formula  symmetry  case  functional  remark  result
isolated Cd atom on a suspended pristine 1T-SnS2 monolayer  -  where it lands  r²SCAN+rVV10  -  Cd Bader charge 0.56 e; Hirshfeld spin population of Cd, N↑ − N↓ 0.00 μB; N↑ − N↓ 0 μB; shortest Cd–S interatomic distance 2.72 angstrom
Cu  Fm-3m  cleavage along a (111) plane doped with Cd at Cu sites, 4.52 Cd per nm² or 1 per 4 primitive cells of the plane, neutral cell, cut between atomic planes 2.06 Å apart, with Cd in the crystal before cleaving  DFT-r2SCAN  -  net Bader charge of cadmium 0.19 e; d_min(Cd-Cu) 2.527 angstrom; expansion perpendicular to the sheet 0.22 angstrom
isolated Cd atom on a suspended pristine 1H-TaS2 monolayer  -  where it lands  rev-vdW-DF2  -  Cd Bader charge 0.53 e; Hirshfeld spin population of Cd, N↑ − N↓ 0.00 μB; N↑ − N↓ 0 μB; shortest Cd–S interatomic distance 2.81 angstrom
OZn  P6_3mc  substitutional Cd solute on the Zn site at the (0001) deformation fault (I2), charge 0  DFT-r2SCAN  -  Q_Bader(Cd), site nearest the fault plane 1.20 e; dNN(Cd), site closest to fault plane 2.161 angstrom; Q_Bader(Cd), far from the fault 1.22 e; nearest-neighbor distance of Cd far from the fault 2.161 angstrom; ΔV_rel at a site remote from the fault plane 7.5 Å3
Rh  Fm-3m  Cd on Rh's site at the coherent twin boundary on (111)  DFT-r2SCAN  -  Q_Bader(Cd), site nearest the fault plane 0.45 e; dNN(Cd), site closest to fault plane 2.734 angstrom; Q_Bader(Cd), far from the fault 0.46 e; nearest-neighbor distance of Cd far from the fault 2.731 angstrom; ΔV_rel at a site remote from the fault plane 4.8 Å3
isolated Cd atom on a suspended pristine 1H-MoSe2 monolayer  -  where it lands  r²SCAN+rVV10  -  Cd Bader charge 0.09 e; Hirshfeld spin population of Cd, N↑ − N↓ 0.00 μB; N↑ − N↓ 0 μB; shortest Cd–Se interatomic distance 3.45 angstrom
one Cd atom on freestanding single-layer h-BN with an isolated N monovacancy  -  where it lands from below  r²SCAN+rVV10  -  Cd Bader charge 0.04 e; Hirshfeld spin population of Cd, N↑ − N↓ 0.41 μB; N↑ − N↓ 1 μB; shortest Cd–B interatomic distance 2.51 angstrom
an extra Cd atom in fluorosilicate glass (SiOF) with 7% F  -  charge 0, mean over cells' lowest sites  DFT-r2SCAN  the glass is a bond-switching model  Cd Bader charge 0.13 e; N↑ − N↓ 0 μB
AsGa  F-43m  substitutional Cd on the Ga site at the (111) extrinsic stacking fault, charge -1  r²SCAN (VASP)  -  Q_Bader(Cd), site nearest the fault plane 0.5 e; minimum Cd–As separation for the site nearest the fault plane 2.579 angstrom; Cd off-site displacement (site nearest the fault plane) 0.01 angstrom; Q_Bader(Cd), far from the fault 0.5 e; minimum Cd–As distance far from the fault plane 2.578 angstrom; off-center displacement of Cd far from the fault 0.01 angstrom